DFT results

HISS predicts that an O vacancy with added N near the interface of amorphous Al2O3 on SnO(001) (depth in a-Al2O3 = 1.1 Å, relative to interface 1) (remark: one site in one model; shallow levels aren't counted) has a thermodynamically stable charge state for all Fermi levels in the SnO gap of -1 e.